Calculated properties

- calcium squarate in I41/amd, no. 141: r2SCAN+D3(BJ) static relative permittivity 7.5
- scandium oxysulphide in P-3m1, no. 164: DFT-PBEsol static relative permittivity 18.3
- calcium metastannate in R-3, no. 148, +2% biaxial strain in (0001), no Poisson relaxation: DFT-r2SCAN static relative permittivity 11.1; vs expt.: unstrained CaSnO3 (Pnma): static permittivity 14 (ceramic)
- BaPb2F6 in Immm: DFT-PBEsol static relative permittivity 24.9
- RbLaTl2Br6 in R3: DFT-r2SCAN static relative permittivity 8.4
- magnesium metavanadate in C2/m, no. 12, -3.6% uniaxial deformation along [100]: DFT-r2SCAN (remark: doubtful: a label or description may not fit the structure that was computed) static relative permittivity 11.8
- potassium diiodoaurate(I) in P63/mmc, no. 194: DFT-PBEsol static relative permittivity 4.1
- YBi3O4Se2 in Amm2, -1% biaxial strain in the (001) plane: DFT-r2SCAN static relative permittivity 71.2
- Ca2As3PN8 in P1, no. 1: DFT-PBEsol static relative permittivity 11.7
- BiInO2S in P4mm, no. 99: DFT-PBEsol static relative permittivity 38.5
- Zn3CdO2SeS in P1: DFT-r2SCAN (remark: doubtful) static relative permittivity 11.0
- BaSnF6 in R-3m, +2% uniaxial strain along [11-20]: DFT-PBEsol static relative permittivity 11.1
- Li3AuSe2 in R-3c, no. 167: DFT-r2SCAN static relative permittivity 11.3
- PbAl2Si2O8 in P-3, no. 147: DFT-PBEsol static relative permittivity 11.1
- BaCaBiTaO6 in R3: r2SCAN+D3(BJ) static relative permittivity 36.7
- Cs2AuBi in Cmcm, no. 63: DFT-r2SCAN (remark: doubtful) static relative permittivity 12.0
- orthorhombic zinc germanium dinitride: DFT-PBEsol static relative permittivity 10.6
- BaCaCdSe3 in Cmcm, on the lattice of BaCaCdS3: DFT-r2SCAN static relative permittivity 11.5
- BeCdZn2S4 in R3m: DFT-r2SCAN static relative permittivity 8.9
- Mg2ZnCdPt2O8 in Imm2, no. 44, [010] axis strained by +1%, remaining dimensions unchanged: DFT-PBEsol (remark: doubtful) static relative permittivity 10.6
- silver thioaluminate in P-4m2, no. 115, at p = 1.5 GPa: DFT-PBEsol static relative permittivity 8.2
- Zn5SSe4 in R3m, no. 160, (11-20) biaxial strain, ε = -2.4%: DFT-PBEsol (remark: doubtful) static relative permittivity 9.8
- pyrite-type GeN2, at p = 5 GPa: DFT-PBEsol static relative permittivity 15.1
- MgSiAsP in I212121, no. 24: DFT-PBEsol (remark: doubtful) static relative permittivity 12.0